Computed values

- RbLiMg2Te3 [P3m1]: r²SCAN+rVV10 formation energy per atom -1.12 eV per atom
- ordered Hf0.5Zr0.5Cl3 [P-31m]: r²SCAN+rVV10 formation energy per atom -2.08 eV per atom
- Cs2TeSe2 [Cmc21]: r²SCAN+rVV10 formation energy per atom -1.04 eV per atom
- CdAlS2 [C2/m]: r²SCAN+D4 formation energy per atom -0.94 eV per atom
- Sn5Sb4Te3 [P3m1]: rev-vdW-DF2 formation energy per atom -0.12 eV per atom
- B2O3 [P61]: r²SCAN formation energy per atom -2.46 eV per atom [measured: B2O3 (hexagonal, P3121): formation enthalpy = -1273.5 kJ/mol (298 K)]
- SrCu2GeSe4 [Ama2]: r²SCAN formation energy per atom -0.81 eV per atom
- TiCuSiAs [P4/nmm]: r²SCAN formation energy per atom -0.51 eV per atom
- Mg3Pt2 [P6/mmm]: r²SCAN+rVV10 formation energy per atom -0.38 eV per atom
- cesium strontium iodide [R-3]: r²SCAN+rVV10 formation energy per atom -1.86 eV per atom
- Li2VP2 [P-3m1]: r²SCAN formation energy per atom -0.62 eV per atom
- MnPdCuSn [R-3m]: r²SCAN formation energy per atom -0.27 eV per atom
- Ca4N [P-3m1]: BEEF-vdW formation energy per atom -0.42 eV per atom
- Ba2Hg [I4/mmm]: r²SCAN+rVV10 formation energy per atom -0.44 eV per atom
- ZnCN2 [I-42d]: r²SCAN+D4 formation energy per atom -0.17 eV per atom
- copper(I) selenide [P43212]: r²SCAN+rVV10 formation energy per atom -0.09 eV per atom [measured: Cu2Se (α): formation enthalpy = -59.3 kJ/mol (298.15 K, direct synthesis calorimetry)]